Computed values

With RPBE ΔSCF on r2SCAN+rVV10 geometries, we obtain for an I atom (bonded to 3 Mo of the surface; one of 2 alike) of reacted SiH2I2 (split into SiH2 (on O) and 2 × I (on Mo)) on Mo(110)-(2×1) with 0.5 ML of O in threefold hollow sites (surface coverage 0.89 nm⁻²) (remark: its lab check passed, but had no case like this; other products may be lower) an I 3d5/2 core-electron binding energy (CEBE) from E_F on a scale anchored to one measured line of 619.67 eV.
Calculations on an I atom (bonded to Si, and to 2 Ru and Al of the surface; one of 2 alike) of intact adsorbed SiI4 on bare RuAl(110) (coverage 1.00 per nm²) with r2SCAN ΔSCF on r2SCAN+rVV10 geometries (remark: its lab check passed, but had no case like this; at best metastable, as a reacted form is lower) yield an I 3d5/2 core-electron binding energy (CEBE) from E_F on a scale anchored to one measured line of 619.85 eV.